First-principles data

the Σ3(774)/(558)[1-10] asymmetric tilt GB in bcc Ta was studied in r2SCAN + Landauer transport (remark: this method missed its lab check; may depend on the cell's size; may not be converged), where its specific resistance equals 1.08 fΩ m², its mean electron reflection probability equals 65.1 % and its Landauer conductance per area equals 0.6006 ×10¹⁵ S/m².

A vacancy of Al in α-Al2O3 in R-3c (charge +1, spin 1, about C1 symmetry, nucleus: O with 1 O at 1.48 Å and 2 Al at 1.99 to 2.10 Å, 2.7 Å from the atom with the most spin) was studied in DFT-HSE06 (remark: the state is in doubt), where its isotropic ¹⁷O hyperfine coupling a equals -4.30 MHz, its axial ¹⁷O hyperfine coupling b (A∥ = a + 2b) equals -3.11 MHz, its quadrupole coupling eQVzz/h of ¹⁷O equals -20.8 MHz, its field-gradient asymmetry η equals 0.22, its net spin on the atom (in its Voronoi cell) equals 0.033 electrons and its net s spin on the atom (in its PAW sphere) equals 0.001 electrons.

single Hf atom on a pristine 2D GaSe sheet, one monolayer thick and freestanding (at the highest point of the minimum-energy path through the sheet) was studied in r2SCAN+rVV10 (remark: the highest hop lies on one face, not in the crossing), where its deformation energy of the sheet equals 1.64 eV.

Within rev-vdW-DF2//r2SCAN+rVV10, the reaction N-H* + MoO2Br2 → N-MoOBr2(OH)* on (3 NH<sub>2</sub> + 1 NH<sub>3</sub>) per 4 top Al atoms on AlN(0001) (simulation cell cross-section 1.00 nm²) (remark: r2SCAN+rVV10 missed its lab check on barriers; a lower path may exist; a proton moves first, over the path's highest saddle; the polar slab has an unscreened field) is found to have a transition-state energy of a proton's move on adsorption (relative to the separated reactants) of 0.11 eV.

Si-doped InGaZnO<sub>4</sub> (R3m, 11.1% of Ga sites substituted, 1.4×10²¹ cm⁻³) (crystalline, separate Ga and Zn layers, periodic dopants (q = 0), undoped r2SCAN cell, w/o SOC) was studied in DFT-r2SCAN (remark: not checked against measurements), where its number of free electrons per dopant equals 1.

the CN adsorbate layer on the N termination of ε-TaN(10-11) (cell cross-section 1.12 nm^2) was studied in rev-vdW-DF2 (remark: not checked against measurements; lies above a mixture of thinner and denser layers in rev-vdW-DF2), where its mean formation energy per adsorbate (8.9 per nm², against CH4(g), NH3(g) and H2(g)) equals 2.22 eV.

A Zn atom (bonded to 4 O; 3.64 Å from the defect) at an O vacancy holding one H (charge +1; as H on metal; the missing O was bonded to 1 In and 3 Zn; nearest metals Zn at 1.9 Å, Zn at 2.0 Å, In at 2.3 Å, Zn at 2.4 Å and Zn at 3.1 Å) in amorphous oxide of In and Zn in the atomic ratio 1:3 was studied in HSE06 on r2SCAN geometries (remark: such values missed their lab check; a learned potential made the glass), where its quadrupole coupling C_Q of ⁶⁷Zn equals 18.4 MHz.

MoO<sub>2</sub>Cl<sub>2</sub> + Si<sub>2</sub>Cl<sub>6</sub> → MoO<sub>2</sub>(SiCl<sub>3</sub>)Cl + SiCl<sub>4</sub> (silylation, gas phase) was studied in ωB97X-D3(BJ), where its activation entropy at 298 K and 1 bar (from separated reactants, singlet path) equals -197.7 J/(mol K) and its zero-point contribution to the activation enthalpy (from separated reactants, singlet path) equals 2.3 kJ/mol.

Within DFT-r2SCAN, a Hf-for-Sn substitution (Hf<sub>Sn</sub>) in rutile tin(IV) oxide in #136 (neutral charge state) is found to have a displacement of Hf from the lattice site of 0.00 Å.

Within ωB97M-V//ωB97X-D3(BJ), the gas-phase reaction C6H5NH2 + cyclo[NHSiH2NHSiH2] → C6H5NHSiH2NHSiH2NH2 (second reactant: a molecular model of a silazane ring of two Si; surface modeled: silicon nitride) (remark: not checked against measurements; a structure keeps a stray imaginary mode) is found to have an activation enthalpy at 298 K (from separated reactants, singlet path) of 64.4 kJ/mol.

The initial uptake of MoOCl4 with no inhibitor on pristine Cu(100) compared to a-SiO<sub>2</sub> with a surface OH density of 4.1 per nm² (precursor pressure of 10 Pa) was studied in transition-state theory on optB88-vdW//r2SCAN+rVV10 (no better than guessing on published processes) (remark: r2SCAN+rVV10 missed its lab check on sticking probabilities; first steps on ideal surfaces, not a film's selectivity; one patch of a glass that a learned potential made; the slab has a lower form; this approach missed its lab check on selectivity; uptake on Cu(100) may be too high), where its log10 of the uptake rate on Cu(100) over that on SiO2 (250 °C) equals 1.1, its log10 of the uptake rate on Cu(100) over that on SiO2 (400 °C) equals 1.9 and its log10 of the uptake rate on Cu(100) over that on SiO2 (550 °C) equals 2.2.

Within optB88-vdW//rev-vdW-DF2, adsorbed BH<sub>2</sub>F on Mo(110) with preadsorbed B at 23.2 atoms/nm² (cell cross-section 1.12 nm^2) (remark: the same calculation in rev-vdW-DF2 missed its lab check on clean surfaces; a bond is so stretched that an adsorbate may be little more than its pieces) is found to have an adsorption energy (negative if bound) of -1.27 eV and a change in adsorption energy from the clean surface (positive if weaker) of 0.67 eV.

The reaction [C2H3O2]* + Mo(C6H6)2 → [C2H3O2]Mo(C6H6)* + C6H6 at a full inhibitor layer of acetic acid (bound by AcOH + OH* → C2H3O2* + H2O; 3.4 per nm²) on amorphous SiO2 with 4.1 OH per nm² (1.45 nm² cell) was studied in optB88-vdW//r2SCAN+rVV10 (remark: not checked against measurements; a structure isn't fully relaxed; from a constrained structure, not a true saddle; one patch of a glass that a learned potential made; the slab has a lower form), where its transition-state energy (relative to the separated reactants) equals 0.95 eV.

A Zn atom (bonded to 4 O at 1.92 to 2.00 Å) in amorphous oxide of In and Zn in the atomic ratio 5:1 (defect-free, melt-quenched sample 2) was studied in DFT-r2SCAN (remark: such values missed their lab check; a learned potential made the glass), where its quadrupole coupling C_Q of ⁶⁷Zn equals -20.9 MHz and its field-gradient asymmetry η equals 0.26.

Within rev-vdW-DF2//r2SCAN+rVV10, the reaction RuO4 → RuO3* + O* at a full inhibitor layer of butylamine (bound by BuNH2 → C4H10N* + ½ H2; 2.5 per nm²) on bare Ru(0001) (1.57 nm² cell) (remark: not checked against measurements; its electronic state is in doubt) is found to have a reaction energy (from the separated reactants to the adsorbed products) of -4.33 eV.

Within LAK + Landauer transport, W occupying Mo sites at a symmetric tilt boundary in C11b MoSi<sub>2</sub> (boundary plane (112), tilt axis [1-10]) (number of solute atoms per unit GB area = 4.89 nm⁻²) (remark: the same calculation in r2SCAN missed its lab check on pure metals' clean boundaries; the solute hardly binds there; the solute's site lies off the boundary plane; may not be converged; sensitive to the cell, as the crystal has few channels) is found to have a specific resistance added to the clean boundary's of 0.5 fΩ m², a specific resistance of 16.9 fΩ m², a mean electron reflection probability of 66.3 % and a Landauer conductance per area of 0.03925 ×10¹⁵ S/m².

hydrogen incorporated interstitially at the coincidence phase boundary between (110)-oriented NiAl and (0001)-oriented ruthenium (one solute per 0.93 nm² of interface, lattice-matched at 8:15 surface cells with a 30° twist, mismatch strain of -0.2% and -2.2% taken up by Ru) was studied in DFT-r2SCAN (remark: this method missed its lab check; an idealized interface, with no sites tried inside the Ru; the conductor would break within itself first), where its Rice-Wang change in the work of separation per solute atom (negative if embrittling) (solute on the Ru fracture surface) equals -0.76 eV and its change in the work of separation per area (solute on the Ru fracture surface) equals -0.13 J/m².

the gas-phase protolysis NbCl5 + (CH3)3CNH2 → Nb((CH3)3CNH)Cl4 + HCl was studied in transition-state theory with Eckart tunneling on ωB97M-V//ωB97X-D3(BJ) (remark: this method missed its lab check on rates), where its log10 of the rate constant in cm³ molecule⁻¹ s⁻¹ (100 °C, high-pressure limit) equals -19.6, its log10 of the rate constant in cm³ molecule⁻¹ s⁻¹ (200 °C, high-pressure limit) equals -18.6, its log10 of the rate constant in cm³ molecule⁻¹ s⁻¹ (300 °C, high-pressure limit) equals -17.9 and its log10 of the rate constant in cm³ molecule⁻¹ s⁻¹ (400 °C, high-pressure limit) equals -17.5.

A Fe-for-Si substitution (Fe<sub>Si</sub>) in 4H-carborundum (4H phase, 1×10²⁰ cm⁻³ neutral defects on Si h sites) was studied in r2SCAN + T-matrix and Boltzmann transport (remark: this method missed its lab check), where its mean phonon-defect scattering rate from the mass change alone (2 THz) equals 0.076 ns⁻¹, its mean phonon-defect scattering rate from the mass change alone (3 THz) equals 0.44 ns⁻¹, its mean phonon-defect scattering rate from the mass change alone (4 THz) equals 1.8 ns⁻¹, its mean phonon-defect scattering rate from the mass change alone (6 THz) equals 22 ns⁻¹, its mean phonon-defect scattering rate from the mass change alone (8 THz) equals 100 ns⁻¹ and its mean phonon-defect scattering rate from the mass change alone (12 THz) equals 46 ns⁻¹.

Within G0W0@r2SCAN + r2SCAN relaxation energies, interstitial Mo (Mo<sub>i</sub>) in orthorhombic tritantalum pentanitride (remark: a lower state may be missing; less sure for a partly filled d or f shell; not converged with the cell's size; not checked against measurements) is found to have a transition level above valence band (+2/0) of 1.75 eV.

the gas-phase dissociative electron attachment e⁻ + Ru(MeCp) → Ru⁻ + MeCp was studied in PBE0-D3(BJ)//ωB97X-D3(BJ) (remark: not checked against measurements; an atom's spin-orbit lowering may be too small), where its thermochemical threshold energy at 0 K equals 2.25 eV.

the gas-phase ion-pair formation e⁻ + Mg(NH2)(NEt2) → Mg(NH2)⁻ + NEt2⁺ (rearranged) + e⁻ was studied in r2SCAN-D4//ωB97X-D3(BJ) (remark: not checked against measurements), where its thermochemical threshold energy at 0 K equals 7.11 eV.

tetragonal PbTiO<sub>3</sub> with an oxygen vacancy at a 180° domain wall on the (100) plane (coherently strained on SrTiO<sub>3</sub>, defect in the +2 charge state at (0.5, 0, 0.5) of the non-polar reference cell, areal defect density on the wall 1/65 Å⁻², flat-wall migration) was studied in HSE06 on r2SCAN+rVV10 geometries (remark: not checked against measurements; may not be converged with the cell's length), where its barrier for the same area of wall without the defect equals 0.402 eV.

A surface N atom (bonded to 2 H and Si, and to Hf of the adsorbate; donating 2 H bonds to N; level with the adsorbate-free surface's top heavy atom) beside intact adsorbed HfBr4 on Si<sub>3</sub>N<sub>4</sub>(0001) (β phase, NH<sub>2</sub>: 6.0 nm⁻², NH: 6.0 nm⁻²) (adsorbate coverage of 0.67 per nm²) was studied in r2SCAN+rVV10, where its shortest bond length N-H equals 1.04 Å, its longest bond length N-H equals 1.05 Å, its bond length N-Si equals 1.81 Å, its bond length N-Hf (to the adsorbate) equals 2.19 Å and its shortest hydrogen-bond length from H to its acceptor (donated to N) equals 1.81 Å.